Relaxed structures from a DFT study of interstitial B at the Si core of the basal 90° Shockley partial in SiC (P63mc)

They can include metastable forms and reference structures, such as a clean host or a free molecule. Learned potentials proposed many of the starting structures, and made any amorphous part.

The defect in the dipole's cell (BC448Si448, charge +3), relaxed in r2SCAN:
897
Lattice="19.5527 -20.1928 -1.5565 17.7566 20.1928 1.5522 0 0 12.3107" pbc="T T T"
Si 8.975 -2.384 -0.183
C 8.89 -5.503 -0.063
C 17.573 -17.965 -0.006
Si 19.376 -17.341 -0.003
C 19.454 -15.45 -0.007
Si 15.944 -14.79 -0.009
Si 21.247 -14.824 -0.009
C 15.969 -12.905 -0.01
C 21.283 -12.922 -0.011
Si 14.207 -12.272 -0.012
Si 19.514 -12.288 -0.01
Si 24.854 -12.315 -0.018
C 14.203 -10.402 -0.013
C 19.52 -10.396 -0.01
C 24.865 -10.4 -0.013
Si 12.43 -9.784 -0.017
Si 17.742 -9.765 -0.01
Si 23.083 -9.762 -0.01
Si 28.434 -9.77 -0.017
C 12.411 -7.914 -0.02
C 17.719 -7.873 -0.009
C 23.074 -7.848 -0.007
C 28.442 -7.834 -0.013
Si 8.882 -7.349 -0.037
Si 14.17 -7.279 -0.012
Si 19.486 -7.244 -0.007
Si 24.854 -7.213 -0.007
Si 30.236 -7.215 -0.018
C 14.129 -5.404 -0.007
C 19.432 -5.353 -0.003
C 24.826 -5.294 -0.001
C 30.26 -5.288 -0.022
Si 10.644 -4.884 -0.018
Si 5.411 -4.811 -0.02
Si 15.871 -4.747 -0.003
Si 21.192 -4.714 -0.002
Si 32.087 -4.696 -0.01
Si 26.613 -4.646 0.016
C 10.653 -3.054 -0.007
C 5.492 -2.926 -0.017
C 15.773 -2.856 0.006
C 21.077 -2.816 0.001
C 32.163 -2.786 -0.013
Si 13.985 -2.252 0.007
Si 3.794 -2.238 0.014
Si 19.252 -2.2 0.004
Si 24.65 -2.136 0.027
Si 30.388 -2.12 -0.019
C 13.785 -0.365 0.032
C 19.045 -0.314 0.011
C 35.998 -0.302 0.016
C 24.31 -0.25 0.013
Si 0.502 0.324 0.025
C 26.563 -2.701 0.05
C 4.059 -0.346 0.076
Si 5.938 0.243 0.127
Si 11.989 0.23 0.074
Si 27.257 0.556 0.224
Si 9.406 0.205 1.204
C 8.073 -3.027 1.364
C 8.969 2.096 1.415
C 20.234 -17.98 1.536
C 22.121 -15.466 1.531
C 16.804 -15.433 1.529
Si 23.924 -14.853 1.524
Si 18.589 -14.806 1.53
C 13.322 -12.889 1.527
C 18.623 -12.912 1.528
C 23.954 -12.94 1.523
Si 16.859 -12.278 1.527
Si 22.18 -12.298 1.527
C 11.549 -10.407 1.522
C 16.859 -10.398 1.527
C 22.19 -10.396 1.528
C 27.54 -10.41 1.522
Si 9.772 -9.8 1.518
Si 15.085 -9.772 1.525
Si 20.408 -9.764 1.529
Si 25.76 -9.764 1.525
C 9.764 -7.941 1.509
C 15.062 -7.892 1.525
C 20.389 -7.863 1.532
C 25.761 -7.836 1.53
Si 11.529 -7.32 1.524
Si 16.822 -7.256 1.53
Si 22.163 -7.233 1.532
Si 27.548 -7.205 1.529
C 6.257 -5.455 1.516
C 11.508 -5.462 1.53
C 16.77 -5.371 1.535
C 22.115 -5.333 1.535
C 27.556 -5.275 1.533
Si 8.03 -4.874 1.457
Si 13.24 -4.784 1.531
Si 18.521 -4.728 1.537
Si 23.883 -4.689 1.535
Si 29.387 -4.672 1.533
C 2.89 -2.871 1.544
C 13.167 -2.895 1.545
C 18.409 -2.833 1.543
C 23.77 -2.786 1.538
C 29.454 -2.765 1.537
Si 6.375 -2.357 1.528
Si 11.395 -2.309 1.528
Si 16.603 -2.216 1.548
Si 21.923 -2.18 1.54
Si 33.109 -2.177 1.539
Si 27.66 -2.148 1.538
C 21.685 -0.294 1.543
C 28.201 -0.278 1.541
C 33.306 -0.278 1.544
Si 19.877 0.331 1.547
Si 35.151 0.341 1.548
Si 29.936 0.405 1.54
Si 25.041 0.571 1.535
C 19.721 2.221 1.545
C 30.084 2.281 1.541
C 24.899 2.41 1.541
Si 5.187 2.796 1.547
Si 10.753 2.757 1.518
Si 16.149 2.824 1.55
Si 21.454 2.874 1.543
Si 31.868 2.902 1.542
Si 26.634 3.052 1.539
C 5.25 4.697 1.537
C 10.689 4.661 1.533
C 16.068 4.714 1.545
C 21.394 4.752 1.542
C 31.919 4.778 1.541
C 26.659 4.875 1.54
Si 7.059 5.306 1.51
Si 12.469 5.315 1.541
Si 17.834 5.358 1.544
Si 23.136 5.417 1.54
Si 28.429 5.469 1.54
C 7.078 7.229 1.527
C 12.444 7.228 1.542
C 17.799 7.252 1.543
C 23.118 7.287 1.538
C 28.428 7.324 1.538
Si 10.656 7.851 1.539
Si 16.012 7.871 1.544
Si 21.337 7.893 1.54
Si 26.651 7.928 1.536
C 10.659 9.773 1.542
C 16.007 9.766 1.545
C 21.328 9.767 1.54
C 26.644 9.781 1.532
Si 14.23 10.401 1.545
Si 19.557 10.398 1.543
Si 24.866 10.389 1.535
C 14.251 12.312 1.548
C 19.572 12.288 1.545
C 24.866 12.252 1.533
Si 16.043 12.929 1.549
Si 21.348 12.901 1.542
C 21.39 14.781 1.544
C 11.156 -0.42 1.595
C 1.348 -0.317 1.557
C 16.39 -0.33 1.567
Si 3.159 0.303 1.572
Si 14.565 0.286 1.589
C 3.356 2.194 1.555
C 14.382 2.179 1.554
C 16.095 14.826 1.553
Si 17.895 15.45 1.552
C 18.002 17.348 1.561
Si 16.257 17.994 1.561
C 6.748 -0.522 1.761
C 8.278 -0.526 2.474
Si 8.809 -2.356 2.907
Si 27.267 0.555 2.863
Si 8.882 -7.335 3.043
C 8.879 -5.478 3.02
C 26.563 -2.701 3.024
Si 24.652 -2.135 3.049
Si 7.945 2.718 2.974
C 7.956 4.642 3.028
C 17.58 -17.963 3.069
Si 19.378 -17.338 3.072
C 19.455 -15.447 3.069
Si 15.957 -14.777 3.068
Si 21.247 -14.822 3.068
C 15.976 -12.897 3.067
C 21.283 -12.92 3.066
Si 14.212 -12.269 3.064
Si 19.514 -12.287 3.067
Si 24.856 -12.317 3.059
C 14.206 -10.402 3.063
C 19.52 -10.396 3.068
C 24.866 -10.401 3.064
Si 12.433 -9.788 3.061
Si 17.742 -9.765 3.067
Si 23.083 -9.763 3.067
Si 28.434 -9.769 3.063
C 12.417 -7.924 3.058
C 17.718 -7.874 3.069
C 23.074 -7.848 3.07
C 28.442 -7.834 3.069
Si 14.172 -7.28 3.063
Si 19.485 -7.244 3.071
Si 24.854 -7.213 3.068
Si 30.236 -7.215 3.076
C 14.132 -5.405 3.066
C 19.432 -5.353 3.075
C 24.827 -5.294 3.069
C 30.26 -5.288 3.087
Si 5.411 -4.816 3.065
Si 10.617 -4.828 3.05
Si 15.87 -4.745 3.074
Si 21.192 -4.714 3.074
Si 32.086 -4.697 3.078
Si 26.613 -4.647 3.052
C 5.498 -2.94 3.074
C 10.576 -2.935 3.058
C 15.768 -2.853 3.083
C 21.078 -2.816 3.08
C 32.163 -2.786 3.089
Si 3.789 -2.247 3.083
Si 13.976 -2.246 3.089
Si 19.254 -2.2 3.082
Si 30.388 -2.12 3.095
C 13.698 -0.365 3.144
C 3.976 -0.35 3.114
C 19.052 -0.314 3.086
C 36.005 -0.302 3.08
C 24.317 -0.247 3.065
C 30.659 -0.221 3.134
Si 5.77 0.241 3.149
Si 0.514 0.322 3.097
Si 17.241 0.313 3.094
Si 22.499 0.364 3.073
Si 32.517 0.378 3.102
C 6.071 2.131 3.07
C 11.663 2.121 3.089
C 17.07 2.205 3.087
C 22.345 2.25 3.085
C 32.699 2.259 3.084
C 27.498 2.363 3.059
Si 2.494 2.831 3.096
Si 13.451 2.783 3.093
Si 18.818 2.847 3.084
Si 34.492 2.874 3.083
Si 24.046 2.953 3.094
Si 29.278 2.964 3.07
C 13.377 4.682 3.083
C 18.741 4.731 3.082
C 24.026 4.81 3.09
C 29.29 4.82 3.076
Si 9.76 5.277 3.067
Si 15.155 5.336 3.084
Si 20.495 5.379 3.082
Si 31.069 5.433 3.08
Si 25.771 5.47 3.082
C 9.759 7.209 3.076
C 15.122 7.24 3.083
C 20.464 7.263 3.08
C 25.768 7.322 3.077
Si 7.979 7.858 3.07
Si 13.333 7.859 3.083
Si 18.681 7.881 3.081
Si 23.989 7.914 3.078
Si 29.313 7.93 3.076
C 13.332 9.769 3.084
C 18.672 9.766 3.082
C 23.982 9.773 3.076
Si 11.555 10.415 3.082
Si 16.899 10.399 3.083
Si 22.209 10.395 3.079
C 11.568 12.345 3.085
C 16.919 12.298 3.086
C 22.217 12.272 3.08
Si 13.368 12.949 3.086
Si 18.702 12.918 3.085
Si 23.99 12.872 3.072
C 18.754 14.809 3.089
C 13.408 14.856 3.09
Si 20.542 15.428 3.086
Si 15.224 15.467 3.091
C 15.319 17.372 3.097
Si 18.916 17.979 3.099
Si 11.818 0.221 3.191
Si 8.341 0.214 4.295
C 8.059 -3.006 4.497
C 26.866 -0.237 4.501
C 8.798 2.082 4.505
C 20.236 -17.977 4.611
C 22.122 -15.463 4.606
C 16.811 -15.43 4.608
Si 23.923 -14.851 4.599
Si 18.594 -14.804 4.609
C 13.328 -12.876 4.606
C 18.625 -12.911 4.607
C 23.954 -12.938 4.598
Si 16.861 -12.276 4.607
Si 22.18 -12.297 4.604
C 11.549 -10.407 4.6
C 16.86 -10.396 4.607
C 22.19 -10.395 4.606
C 27.539 -10.41 4.599
Si 9.773 -9.801 4.593
Si 15.085 -9.77 4.603
Si 20.408 -9.763 4.607
Si 25.76 -9.763 4.603
C 9.765 -7.942 4.582
C 15.061 -7.889 4.604
C 20.391 -7.861 4.609
C 25.759 -7.833 4.607
Si 11.527 -7.317 4.588
Si 16.822 -7.255 4.608
Si 22.165 -7.231 4.609
Si 27.543 -7.197 4.605
C 6.258 -5.461 4.597
C 11.507 -5.456 4.583
C 16.77 -5.371 4.612
C 22.121 -5.328 4.612
C 27.534 -5.249 4.607
Si 8.021 -4.865 4.556
Si 13.246 -4.795 4.605
Si 18.521 -4.728 4.614
Si 23.892 -4.684 4.607
Si 29.341 -4.621 4.613
C 2.893 -2.865 4.623
C 13.181 -2.917 4.617
C 18.409 -2.834 4.62
C 23.802 -2.772 4.607
C 29.336 -2.623 4.623
Si 11.414 -2.362 4.629
Si 6.378 -2.298 4.611
Si 16.605 -2.217 4.622
Si 21.934 -2.181 4.614
Si 33.138 -2.178 4.615
Si 27.397 -2.095 4.587
C 1.363 -0.317 4.644
C 16.404 -0.331 4.63
C 21.697 -0.297 4.616
C 33.374 -0.283 4.612
Si 14.591 0.288 4.645
Si 19.88 0.33 4.623
Si 35.181 0.34 4.618
Si 25.08 0.405 4.621
C 3.371 2.189 4.638
C 14.397 2.181 4.627
C 19.72 2.22 4.625
C 24.956 2.29 4.615
C 30.135 2.386 4.625
Si 10.683 2.684 4.601
Si 5.207 2.782 4.63
Si 16.157 2.827 4.625
Si 21.453 2.872 4.624
Si 31.908 2.944 4.622
Si 26.649 3.009 4.603
C 10.656 4.62 4.612
C 5.258 4.688 4.617
C 16.072 4.715 4.622
C 21.394 4.751 4.622
C 26.662 4.846 4.61
C 31.939 4.808 4.622
Si 7.066 5.292 4.589
Si 12.452 5.295 4.618
Si 17.836 5.359 4.621
Si 23.135 5.42 4.624
Si 28.428 5.464 4.613
C 7.081 7.222 4.605
C 12.436 7.217 4.619
C 17.8 7.252 4.62
C 23.116 7.289 4.62
C 28.427 7.321 4.614
Si 10.654 7.851 4.615
Si 16.013 7.871 4.621
Si 21.337 7.894 4.62
Si 26.651 7.925 4.615
C 10.659 9.774 4.619
C 16.007 9.766 4.622
C 21.328 9.767 4.618
C 26.643 9.777 4.611
Si 14.231 10.403 4.621
Si 19.556 10.398 4.621
Si 24.867 10.39 4.613
C 14.251 12.313 4.623
C 19.572 12.287 4.623
C 24.867 12.256 4.61
Si 16.043 12.929 4.624
Si 21.347 12.9 4.62
C 16.096 14.827 4.627
C 21.39 14.779 4.623
Si 17.896 15.45 4.628
C 18.004 17.35 4.636
Si 16.259 17.994 4.635
C 6.596 -0.402 4.691
Si 3.187 0.298 4.67
Si 30.031 0.542 4.739
C 11.025 -0.533 4.839
C 9.484 -0.553 5.516
Si 27.888 0.652 5.739
Si 8.974 -2.384 5.972
C 17.592 -17.963 6.149
C 19.46 -15.447 6.148
Si 15.955 -14.784 6.146
Si 21.251 -14.822 6.147
C 15.973 -12.9 6.145
C 21.285 -12.92 6.144
Si 14.213 -12.261 6.143
Si 19.516 -12.286 6.145
Si 24.854 -12.314 6.137
C 14.206 -10.396 6.142
C 19.52 -10.395 6.146
C 24.865 -10.399 6.142
Si 12.43 -9.783 6.138
Si 17.743 -9.764 6.145
Si 23.082 -9.762 6.145
Si 28.434 -9.769 6.139
C 12.411 -7.914 6.135
C 17.719 -7.872 6.147
C 23.073 -7.847 6.148
C 28.441 -7.829 6.143
Si 8.882 -7.348 6.118
Si 14.17 -7.279 6.144
Si 19.486 -7.244 6.148
Si 24.853 -7.214 6.146
Si 30.236 -7.214 6.14
C 8.889 -5.502 6.092
C 14.129 -5.404 6.148
C 30.261 -5.28 6.139
Si 10.644 -4.884 6.137
Si 5.41 -4.811 6.135
Si 32.096 -4.702 6.148
C 10.653 -3.054 6.149
C 5.492 -2.925 6.138
Si 30.421 -2.116 6.146
C 11.689 2.122 6.145
C 27.544 2.404 6.124
Si 7.955 2.722 6.093
Si 24.069 2.925 6.149
C 7.959 4.646 6.127
Si 9.76 5.281 6.146
Si 7.979 7.858 6.147
Si 19.387 -17.338 6.152
C 19.433 -5.352 6.152
C 24.824 -5.292 6.15
Si 15.871 -4.747 6.152
Si 21.193 -4.714 6.151
Si 26.607 -4.656 6.15
C 15.773 -2.856 6.162
C 21.081 -2.816 6.153
C 32.181 -2.798 6.15
C 26.554 -2.693 6.17
Si 13.985 -2.252 6.162
Si 3.794 -2.238 6.168
Si 19.254 -2.201 6.158
Si 24.635 -2.141 6.166
C 13.785 -0.365 6.188
C 4.058 -0.345 6.23
C 19.049 -0.315 6.165
C 24.311 -0.263 6.156
C 36.019 -0.303 6.156
C 30.842 -0.243 6.189
Si 11.989 0.23 6.23
Si 0.513 0.324 6.171
Si 17.231 0.312 6.174
Si 22.497 0.357 6.154
Si 32.615 0.365 6.169
C 6.101 2.141 6.186
C 17.066 2.204 6.167
C 22.355 2.243 6.159
C 32.719 2.258 6.161
Si 2.493 2.835 6.17
Si 13.463 2.795 6.156
Si 18.817 2.845 6.164
Si 34.506 2.878 6.163
Si 29.3 3.032 6.156
C 13.382 4.689 6.158
C 18.74 4.729 6.161
C 24.036 4.788 6.155
C 29.306 4.864 6.161
Si 15.158 5.339 6.159
Si 20.494 5.377 6.16
Si 25.782 5.446 6.159
Si 31.082 5.453 6.159
C 9.76 7.211 6.153
C 15.124 7.241 6.159
C 20.463 7.262 6.158
C 25.772 7.306 6.155
Si 13.334 7.858 6.157
Si 18.68 7.88 6.16
Si 23.993 7.908 6.156
Si 29.313 7.93 6.154
C 13.334 9.767 6.159
C 18.672 9.766 6.16
C 23.985 9.769 6.153
Si 11.556 10.41 6.159
Si 16.899 10.399 6.161
Si 22.21 10.393 6.156
C 11.574 12.335 6.164
C 16.919 12.298 6.163
C 22.218 12.27 6.157
Si 13.373 12.944 6.164
Si 18.702 12.918 6.162
Si 23.991 12.869 6.151
C 13.418 14.849 6.167
C 18.755 14.809 6.165
Si 20.543 15.43 6.164
Si 15.232 15.463 6.169
C 15.336 17.364 6.174
Si 18.919 17.98 6.178
Si 5.937 0.244 6.281
Si 9.406 0.205 7.359
C 8.072 -3.026 7.519
Si 8.03 -4.874 7.613
C 8.969 2.096 7.571
C 20.239 -17.979 7.695
C 22.123 -15.465 7.688
C 16.811 -15.43 7.685
Si 23.924 -14.852 7.679
Si 18.594 -14.804 7.685
C 13.328 -12.876 7.681
C 18.625 -12.911 7.684
C 23.955 -12.939 7.678
Si 16.861 -12.276 7.684
Si 22.18 -12.297 7.683
C 11.549 -10.406 7.678
C 16.86 -10.396 7.683
C 22.19 -10.395 7.684
C 27.54 -10.408 7.677
Si 9.772 -9.8 7.673
Si 15.086 -9.77 7.682
Si 20.408 -9.764 7.685
Si 25.76 -9.763 7.681
C 9.764 -7.94 7.664
C 15.062 -7.891 7.682
C 20.389 -7.863 7.687
C 25.76 -7.831 7.685
Si 11.529 -7.32 7.68
Si 16.822 -7.255 7.686
Si 22.162 -7.233 7.687
Si 27.547 -7.202 7.684
C 6.257 -5.455 7.671
C 11.508 -5.462 7.685
C 16.771 -5.37 7.69
C 22.116 -5.333 7.691
C 27.549 -5.256 7.688
Si 13.24 -4.784 7.687
Si 18.522 -4.728 7.692
Si 23.883 -4.69 7.69
Si 29.384 -4.668 7.689
C 2.892 -2.871 7.699
C 13.167 -2.895 7.7
C 18.411 -2.833 7.698
C 23.775 -2.788 7.693
C 29.435 -2.723 7.692
Si 6.374 -2.357 7.683
Si 11.395 -2.309 7.684
Si 27.588 -2.266 7.692
Si 16.604 -2.216 7.703
Si 21.924 -2.183 7.695
Si 33.144 -2.179 7.695
C 1.35 -0.316 7.712
C 16.392 -0.331 7.722
C 21.694 -0.297 7.697
C 33.423 -0.286 7.699
C 28.273 -0.166 7.694
B 26.888 -0.033 7.698
Si 3.16 0.303 7.727
Si 14.566 0.286 7.744
Si 19.882 0.329 7.701
Si 35.21 0.337 7.703
Si 25.003 0.474 7.696
Si 30.093 0.453 7.696
C 3.357 2.195 7.71
C 14.382 2.179 7.709
C 19.725 2.22 7.701
C 24.951 2.325 7.696
C 30.097 2.32 7.696
Si 5.187 2.796 7.702
Si 10.753 2.757 7.673
Si 16.149 2.823 7.705
Si 21.459 2.869 7.698
Si 31.897 2.918 7.697
Si 26.68 2.963 7.696
C 5.251 4.698 7.693
C 10.689 4.661 7.688
C 16.067 4.713 7.7
C 21.396 4.748 7.697
C 26.674 4.818 7.695
C 31.93 4.791 7.697
Si 7.059 5.306 7.665
Si 12.469 5.316 7.697
Si 17.833 5.358 7.699
Si 23.141 5.406 7.695
Si 28.427 5.477 7.695
C 7.078 7.23 7.683
C 12.444 7.228 7.697
C 17.798 7.251 7.698
C 23.12 7.279 7.694
C 28.424 7.329 7.693
Si 10.655 7.851 7.694
Si 16.011 7.871 7.699
Si 21.339 7.89 7.696
Si 26.65 7.926 7.691
C 10.658 9.774 7.697
C 16.007 9.766 7.7
C 21.33 9.765 7.696
C 26.643 9.779 7.687
Si 14.23 10.4 7.699
Si 19.558 10.397 7.698
Si 24.866 10.389 7.691
C 14.252 12.31 7.702
C 19.573 12.287 7.7
C 24.866 12.252 7.689
Si 16.044 12.927 7.703
Si 21.348 12.9 7.697
C 16.098 14.823 7.706
C 21.39 14.781 7.699
Si 17.898 15.448 7.707
C 18.009 17.346 7.714
Si 16.267 17.993 7.713
C 11.155 -0.42 7.751
C 6.746 -0.522 7.916
C 8.278 -0.526 8.629
Si 8.809 -2.356 9.063
Si 7.944 2.718 9.129
C 17.58 -17.963 9.228
Si 19.378 -17.338 9.23
C 19.455 -15.447 9.226
Si 15.957 -14.777 9.224
Si 21.247 -14.822 9.224
C 15.976 -12.897 9.223
C 21.283 -12.92 9.222
Si 14.212 -12.269 9.223
Si 19.514 -12.287 9.224
Si 24.856 -12.316 9.215
C 14.206 -10.402 9.221
C 19.52 -10.396 9.224
C 24.866 -10.4 9.22
Si 12.433 -9.788 9.217
Si 17.742 -9.765 9.224
Si 23.083 -9.763 9.223
Si 28.434 -9.768 9.218
C 12.417 -7.924 9.214
C 17.718 -7.874 9.225
C 23.074 -7.847 9.226
C 28.441 -7.829 9.224
Si 8.882 -7.335 9.198
Si 14.172 -7.28 9.219
Si 19.486 -7.244 9.227
Si 24.853 -7.214 9.226
Si 30.236 -7.214 9.229
C 8.878 -5.478 9.175
C 14.132 -5.405 9.222
C 19.433 -5.353 9.23
C 24.824 -5.292 9.228
C 30.261 -5.28 9.237
Si 5.411 -4.816 9.221
Si 10.617 -4.828 9.205
Si 15.871 -4.745 9.229
Si 21.193 -4.714 9.232
Si 26.607 -4.655 9.228
Si 32.096 -4.702 9.231
C 5.497 -2.939 9.23
C 10.575 -2.935 9.214
C 15.769 -2.853 9.238
C 21.081 -2.816 9.237
C 32.18 -2.798 9.236
C 26.554 -2.691 9.215
Si 3.788 -2.247 9.239
Si 13.976 -2.246 9.244
Si 19.256 -2.201 9.238
Si 24.634 -2.14 9.221
Si 30.421 -2.116 9.241
C 19.055 -0.315 9.242
C 24.309 -0.263 9.235
C 30.841 -0.242 9.203
Si 17.243 0.313 9.249
Si 22.495 0.357 9.241
Si 32.613 0.365 9.227
C 6.071 2.132 9.226
C 11.662 2.121 9.244
C 17.07 2.205 9.242
C 22.355 2.243 9.237
C 32.719 2.258 9.235
Si 13.451 2.783 9.248
Si 18.819 2.846 9.238
Si 24.069 2.924 9.244
Si 34.506 2.878 9.237
Si 29.3 3.032 9.236
C 7.956 4.643 9.183
C 13.377 4.683 9.238
C 18.741 4.73 9.237
C 24.036 4.788 9.236
C 29.306 4.864 9.229
Si 9.76 5.278 9.222
Si 15.155 5.336 9.239
Si 20.494 5.377 9.235
Si 25.782 5.446 9.23
Si 31.082 5.453 9.234
C 9.759 7.209 9.231
C 15.122 7.24 9.238
C 20.463 7.262 9.234
C 25.772 7.306 9.229
Si 7.979 7.858 9.225
Si 13.333 7.859 9.238
Si 18.681 7.88 9.236
Si 23.993 7.908 9.23
Si 29.313 7.931 9.233
C 13.332 9.769 9.239
C 18.673 9.765 9.237
C 23.984 9.769 9.23
Si 11.555 10.414 9.237
Si 16.899 10.399 9.238
Si 22.21 10.393 9.234
C 11.569 12.346 9.24
C 16.92 12.297 9.241
C 22.217 12.271 9.235
Si 13.372 12.945 9.242
Si 18.702 12.917 9.24
Si 23.99 12.872 9.227
C 13.416 14.849 9.245
C 18.755 14.807 9.244
Si 20.543 15.428 9.241
Si 15.233 15.461 9.246
C 13.698 -0.365 9.299
C 3.974 -0.349 9.271
C 36.025 -0.303 9.252
Si 5.769 0.241 9.305
Si 11.818 0.221 9.346
Si 0.524 0.322 9.261
C 27.544 2.404 9.269
Si 2.497 2.832 9.253
C 15.341 17.36 9.252
Si 18.919 17.979 9.254
Si 27.887 0.653 9.657
Si 8.341 0.214 10.451
Si 9.773 -9.802 10.747
C 9.765 -7.943 10.736
Si 11.527 -7.318 10.743
C 11.507 -5.456 10.738
Si 8.021 -4.865 10.712
C 8.059 -3.006 10.653
Si 30.03 0.542 10.654
C 8.798 2.082 10.661
Si 7.066 5.292 10.745
C 20.231 -17.978 10.769
C 22.12 -15.464 10.762
C 16.805 -15.433 10.763
Si 23.923 -14.851 10.754
Si 18.59 -14.807 10.765
C 13.322 -12.889 10.76
C 18.623 -12.913 10.763
C 23.954 -12.939 10.754
Si 16.859 -12.278 10.763
Si 22.18 -12.298 10.76
C 11.549 -10.408 10.755
C 16.859 -10.397 10.763
C 22.19 -10.396 10.761
C 27.539 -10.41 10.754
Si 15.085 -9.771 10.761
Si 20.408 -9.763 10.763
Si 25.76 -9.763 10.759
C 15.061 -7.89 10.76
C 20.391 -7.861 10.765
C 25.76 -7.833 10.763
Si 16.821 -7.255 10.764
Si 22.165 -7.231 10.766
Si 27.543 -7.197 10.764
C 6.258 -5.461 10.753
C 16.77 -5.371 10.768
C 22.121 -5.328 10.769
C 27.534 -5.249 10.77
Si 13.246 -4.795 10.761
Si 18.521 -4.728 10.77
Si 23.892 -4.684 10.773
Si 29.341 -4.62 10.765
C 2.893 -2.865 10.781
C 13.181 -2.917 10.772
C 18.409 -2.834 10.775
C 23.802 -2.773 10.779
C 29.336 -2.623 10.762
Si 11.414 -2.362 10.784
Si 6.378 -2.298 10.766
Si 16.605 -2.217 10.777
Si 21.933 -2.181 10.777
Si 33.138 -2.178 10.773
Si 27.396 -2.093 10.8
C 6.596 -0.402 10.846
C 1.363 -0.317 10.81
C 16.404 -0.331 10.785
C 21.694 -0.297 10.781
C 33.374 -0.283 10.783
Si 3.187 0.298 10.831
Si 14.591 0.288 10.8
Si 19.878 0.33 10.782
Si 35.18 0.34 10.785
Si 25.078 0.404 10.77
C 3.371 2.189 10.795
C 14.397 2.181 10.782
C 19.72 2.22 10.778
C 24.955 2.29 10.778
C 30.135 2.386 10.767
Si 10.683 2.684 10.757
Si 5.207 2.782 10.787
Si 16.157 2.827 10.78
Si 21.452 2.872 10.773
Si 31.908 2.944 10.773
Si 26.649 3.009 10.789
C 10.656 4.621 10.768
C 5.258 4.688 10.773
C 16.072 4.715 10.777
C 21.394 4.751 10.772
C 26.662 4.846 10.78
C 31.939 4.808 10.772
Si 12.452 5.295 10.774
Si 17.836 5.359 10.776
Si 23.135 5.42 10.767
Si 28.428 5.464 10.777
C 7.081 7.222 10.76
C 12.436 7.217 10.774
C 17.8 7.252 10.775
C 23.116 7.289 10.768
C 28.427 7.321 10.773
Si 10.653 7.851 10.771
Si 16.013 7.871 10.776
Si 21.337 7.894 10.772
Si 26.651 7.925 10.767
C 10.658 9.774 10.774
C 16.008 9.766 10.777
C 21.328 9.767 10.773
C 26.643 9.777 10.763
Si 14.231 10.402 10.777
Si 19.556 10.398 10.776
Si 24.867 10.39 10.767
C 14.252 12.311 10.78
C 19.572 12.287 10.778
C 24.867 12.256 10.765
Si 16.045 12.927 10.781
Si 21.347 12.9 10.775
C 16.099 14.823 10.785
C 21.389 14.779 10.778
Si 17.899 15.449 10.785
C 18.011 17.347 10.793
Si 16.268 17.993 10.794
C 26.863 -0.237 10.892
C 11.025 -0.533 10.994
C 9.484 -0.553 11.671
Si 7.956 2.722 12.248
C 30.659 -0.221 12.258
Si 17.229 0.313 12.329
Si 22.496 0.363 12.321
Si 32.518 0.378 12.293
C 6.102 2.141 12.342
C 11.69 2.122 12.3
C 17.066 2.205 12.322
C 22.344 2.249 12.311
C 32.7 2.258 12.312
C 27.499 2.364 12.333
Si 2.491 2.834 12.327
Si 13.463 2.795 12.312
Si 18.816 2.845 12.318
Si 34.493 2.874 12.317
Si 24.046 2.953 12.298
Si 29.277 2.964 12.322
C 7.959 4.646 12.283
C 13.382 4.689 12.313
C 18.74 4.73 12.315
C 24.026 4.81 12.301
C 29.29 4.82 12.315
Si 9.76 5.281 12.302
Si 15.158 5.34 12.314
Si 20.494 5.378 12.313
Si 31.069 5.433 12.313
Si 25.771 5.47 12.307
C 9.76 7.211 12.308
C 15.124 7.241 12.314
C 20.464 7.263 12.312
C 25.768 7.322 12.307
Si 7.979 7.858 12.302
Si 13.334 7.858 12.312
Si 18.68 7.881 12.314
Si 23.989 7.914 12.308
Si 29.313 7.93 12.311
C 13.334 9.767 12.314
C 18.672 9.766 12.315
C 23.982 9.773 12.307
Si 11.557 10.41 12.314
Si 16.898 10.399 12.317
Si 22.209 10.395 12.311
C 11.574 12.335 12.317
C 16.919 12.298 12.32
C 22.217 12.271 12.313
Si 13.373 12.944 12.32
Si 18.702 12.919 12.318
Si 23.991 12.869 12.307
C 13.418 14.849 12.324
C 18.755 14.809 12.323
Si 20.543 15.431 12.321
Si 15.232 15.463 12.324
C 15.336 17.364 12.329
Si 18.919 17.98 12.337
